Calculated properties

r2SCAN+rVV10 gives monoclinic Co2Al9(001) on top of hexagonal WN(10-10) a work of separation of 2.26 J/m², a shortest distance across of 1.97 Å and a contact potential of -0.66 eV.
r2SCAN with hybrid band edges predicts that an a-Zr0.6Hf0.4O1.22N0.52/GaN stack (remark: a learned potential made the glass) has a hole barrier of 0.051 eV.
r2SCAN+rVV10 gives cubic Nb3Au(100) on top of hexagonal Pt2Si3(10-10) a work of separation of 3.78 J/m², a shortest distance across of 2.39 Å and a contact potential of -1.04 eV.
r2SCAN+rVV10 gives Pm-3m ScAl3(111) on P4/mmm PdHg(110) a work of separation of 2.43 J/m², a shortest distance across of 2.47 Å and a contact potential of -0.11 eV.
r2SCAN+rVV10 with HSE06 band edges gives a trigonal NiTe2(0001) contact on orthorhombic SiS2(110) (remark: this method failed a lab check: a barrier's change between two metals on one substrate) an electron barrier of 1.53 eV and a hole barrier of 2.34 eV.
r2SCAN with HSE06 band edges gives largely disordered Zr3Ru on amorphous HfSiO4 with 2 O/nm² between them (remark: a learned potential made the glass; doubtful) a hole barrier of 5.056 eV.
r2SCAN+rVV10 gives cubic NiMnSb(100) on top of cubic PbS(100) (remark: this method failed a lab check: work of separation) a work of separation of 1.93 J/m².
r2SCAN+rVV10 with dielectric-dependent hybrid r2SCAN band edges gives tetragonal CuInSe2(110) grown on tetragonal CdGeAs2(110) (remark: not checked against measurements) a valence offset (film less substrate) of -0.28 eV and a conduction offset (film less substrate) of 0.04 eV.
r2SCAN+rVV10 gives cubic VN(100) on top of cubic NiAl(110) a work of separation of 1.77 J/m², a shortest distance across of 1.93 Å and a contact potential of -1.15 eV.
r2SCAN+rVV10 gives tetragonal CuAl2(110) on top of cubic CsBr(110) (remark: this method failed a lab check: work of separation) a work of separation of 0.44 J/m².
r2SCAN+rVV10 predicts that cubic NdS(100) on top of orthorhombic ScAlN2(110) [wurtzite (10-10)] (remark: this method failed a lab check: work of separation) has a work of separation of 1.20 J/m².
r2SCAN+rVV10 gives cubic CoSi(110) on top of cubic InP(110) (remark: this method failed a lab check: work of separation) a work of separation of 1.49 J/m².
HSE06 with r2SCAN's spin-orbit shift predicts that a bilayer with ZrSeS on top of PtSeS has a calculated lower sheet's gap of 2.111 eV and a calculated upper sheet's gap of 1.376 eV.
r2SCAN+rVV10 with HSE06 band edges gives trigonal MgBr2(0001) grown on orthorhombic AgCuS(001) a valence offset (film less substrate) of -3.16 eV and a conduction offset (film less substrate) of 1.17 eV.
r2SCAN predicts that a Pd2Si/AlAs(110) Schottky junction has an interface energy of 1.04 J/m².
r2SCAN+rVV10 predicts that cubic Ir(100) on top of orthorhombic CaMnO3(010) (remark: this method failed a lab check: work of separation) has a work of separation of 2.84 J/m².
r2SCAN+rVV10 predicts that Cr(110) on a Ta-terminated tungsten carbide-type TaN(10−11) substrate has a work of separation of 4.41 J/m², a work of adhesion (at most twice the metal's surface energy) of 4.41 J/m², a contact angle of 66 degrees and a spacing of 2.38 Å.
r2SCAN with hybrid band edges predicts that an a-La0.6Zr0.4O1.46N0.16/GaN stack (remark: a learned potential made the glass) has a hole barrier of -0.113 eV.
r2SCAN predicts that largely disordered HfMg/a-HfO2, with 7 interfacial O atoms per nm² (remark: a learned potential made the glass) has a work function of the parted electrode of 3.731 eV.
r2SCAN+rVV10 predicts that tetragonal RuO2(100) on top of orthorhombic GdGaO3(001) (remark: this method failed a lab check: work of separation) has a work of separation of 2.86 J/m².
r2SCAN+rVV10 gives hexagonal TaB2(0001) on top of tetragonal Si3Ge(112) [diamond structure (110)] a shortest distance across of 2.53 Å and an interface dipole of 0.18 eV.
HSE06 gives Pt in place of Sc at the interface of ScSi(010) on Si(001) (1.69×10¹⁴ per cm²) (remark: another sort of site lies lower; the Fermi level reaches a band edge; an idealized interface; the same calculation in r2SCAN failed its lab check) an electron barrier of 0.15 eV and a hole barrier of 1.00 eV.
r2SCAN+rVV10 predicts that trigonal TiSe2(0001) on top of trigonal La2O3(0001) has a shortest distance across of 2.98 Å and an interface dipole of 0.23 eV.
r2SCAN+rVV10 with HSE06 band edges predicts that orthorhombic PbBr2(001) grown on hexagonal WS2(0001) has a valence offset (film less substrate) of -1.47 eV.
r2SCAN+rVV10 gives tetragonal FePt(100) on top of hexagonal LaGa2(0001) a work of separation of 4.01 J/m², a shortest distance across of 2.88 Å and a contact potential of 1.12 eV.
r2SCAN+rVV10 predicts that V(110) on a Mo2N(001) substrate has a spacing of 1.85 Å.
r2SCAN gives Al3W/a-SiO2 (remark: a learned potential made the glass) an effective work function of 4.001 eV, a work function of the parted electrode of 4.237 eV and a unrelaxed work of separation of 0.612 J/m².
r2SCAN+rVV10 with HSE06 band edges predicts that Ir(001) on a diamond-type C(001) substrate has an electron barrier of 4.44 eV.
r2SCAN+rVV10 predicts that P-3m1 Mg3Sb2(0001) on Fd-3m C(111) has a shortest distance across of 2.15 Å.
r2SCAN+rVV10 gives orthorhombic Nb3B4(001) on top of TiO2(100) (P42/mnm) (remark: this method failed a lab check: work of separation) a work of separation of 2.35 J/m².
HSE06 gives tetragonal Ga2AsP(112) [zincblende (110)] grown on tetragonal InGaP2(112) [zincblende (110)], coincidence cell 2 (remark: not checked against measurements) a valence offset (film less substrate) of 0.16 eV and a conduction offset (film less substrate) of 0.13 eV.
r2SCAN predicts that Sr on ZnTe(001) has an interface energy of -4.21 J/m².